Calculated properties

formula, space group, method, energy relative to the Cmmm structure [meV/atom]
tetragonal Pt3Cu intermetallic, "I4/mmm, #139", MACE-MPA-0 (machine-learned potential), 32.16